gaseous TiCl(NMe2)2, name: chlorobis(dimethylamido)titanium by binary-encounter-Bethe (BEB) theory on Hartree-Fock orbitals with an ωB97M-V threshold (remark: not checked against measurements; Hartree-Fock's electronic state may differ from DFT's) => maximum total electron-impact ionization cross section 21.8 Å², incident electron energy at maximum ionization cross section 76 eV
anatase TiO2 with 3 Ga_Ti + 1 Ga_i per 16 f.u., lowest arrangement found, stress-free, space group P1, the ideal anatase cell's axes a ≤ b by DFT-PBEsol (remark: the same calculation in PBEsol on the r2SCAN+rVV10 structure missed its lab check) => clamped-ion permittivity ε∞,a 6.07, b-axis optical permittivity 6.10, high-frequency dielectric constant along c 5.71
gaseous Ir(OAc), name: (acetato)iridium by r2SCAN-D4//ωB97X-D3(BJ) (remark: the singlet is spin-contaminated, so the true gap may differ much; a ground state's spin is unsure) => ΔE(triplet → singlet) excluding zero-point energy -0.01 eV
interstitial N in an amorphous HfO2 stack with W(110) electrodes on both sides and 6.2 extra O per nm², 1.3 Å from the electrode's outer plane at interface 1, 8.8×10¹³ per cm² by DFT-PBEsol (remark: one site in one model) => defect-induced gain in Bader electrons of the electrode -1.24, charge state of the N atom by Bader charge partitioning -1.55 e
Ta(NMe2)5 adsorbed on TiN(111), with a full layer of NH in the places of the next N, coverage 0.68 per nm², intact by r2SCAN+rVV10 (remark: not checked against measurements; an idealized termination) => binding energy to the surface (negative if bound) -0.85 eV
NiAl (Pm-3m, no. 221), iridium on the nickel site by LAK + defect scattering theory (remark: not checked against measurements) => Δρ0/c in the dilute limit 3.63 μΩ cm per at.%
amorphous indium gallium zinc oxide with an atomic ratio of In:Ga:Zn = 5:1:6, In atom (bonded to 5 O at 2.12 to 2.23 Å), defect-free, quenched sample 4 by HSE06 on r2SCAN geometries (remark: such values missed their lab check, which had only other elements; a learned potential made the glass) => ¹¹⁵In NQCC (C_Q) 100 MHz
the reaction Rh(acac)(cod)* + O* → Rh(cyclo[CH2CH2CHCHCH2CHCHCH])(acac)* + OH* on Rh(211), acac: acetylacetonate, cod: 1,5-cyclooctadiene by harmonic transition-state theory on r2SCAN+rVV10//rev-vdW-DF2 (remark: the same calculation in rev-vdW-DF2 missed its lab check on barriers; the slab's lower magnetic state isn't used; further bonds break past the saddle) => log10 of the forward rate constant in site⁻¹ s⁻¹ at 200 °C and unit coverages 0.3, log10 of the forward rate constant in site⁻¹ s⁻¹ at 300 °C and unit coverages 2.5, log10 of the forward rate constant in site⁻¹ s⁻¹ at 400 °C and unit coverages 4.1, log10 of the reverse reaction rate per site in s⁻¹ at unit coverages and 300 °C -13.0
overall reaction MoO2Br2 (g) + 5SiH4 (g) → MoSi2 (s) + SiBr2 (g) + 2SiO (g) + 10H2 (g) by rev-vdW-DF2 (remark: this method missed its lab check, putting depositions too far uphill) => electronic reaction energy ΔEr 1.21 eV, ΔG_rxn (200 °C, each gas at 1 bar) -3.04 eV, ΔG_rxn (300 °C, each gas at 1 bar) -3.84 eV, ΔG_rxn (400 °C, each gas at 1 bar) -4.67 eV
aqueous reaction with reactants H2O2 and Si(OH)2(SiH3)2 and products H2O and Si(OH)2(SiH3)(OSiH3), undissociated molecules at 1 mol/L in pure water, no explicit solvent by DLPNO-CCSD(T)/CBS//B3LYP-D4 plus ωB97M-V/SMD solvation (remark: checked against only a few measurements) => ΔG of reaction (25 °C) -556.0 kJ/mol
germanium dangling bond back-bonded to three germanium atoms near the interface of GeO2 with Ge(001), 1.5 Å into the Ge from interface 2, total charge 0, reaction: Ge-H → bare Ge + H in a nearby bond by DFT-r2SCAN (remark: one path at one site in one model; may include a change elsewhere in the stack; the products have a lower arrangement; not checked against measurements) => reaction energy ΔEr (EFS − EIS) 1.15 eV
amorphous Ga-Zn-O with Ga:Zn = 1:1, Zn atom (with a share of the trapped electrons; neighbours O at 1.94, 2.03 and 2.20 Å; nearest metal Ga at 2.57 Å; 1.75 Å from the defect) at an O vacancy (charge 0; the missing O was bonded to 2 Ga and 2 Zn; nearest metals Zn at 1.7 Å, Ga at 1.8 Å, Ga at 1.8 Å, Zn at 2.6 Å and Zn at 3.1 Å) by HSE06 ΔSCF on r2SCAN geometries (remark: not checked against measurements; a learned potential made the glass) => Zn 2p core-level binding energy shift relative to the Zn average in the defect-free film 0.38 eV